Crystal; Symmetry; Case; Method; Result
Ag₉Cu; P4/m; -; DFT-PBEsol; minimum optical phonon frequency ω_min at the Γ point (imaginary modes negative) 80.33 cm⁻¹
Ga₄Al₄N₅As₃; Cm; V_Ga⁰ defect (next to 2 N), 32-atom cell, from the pure elements; DFT-PBEsol; formation energy E_f 0.5 eV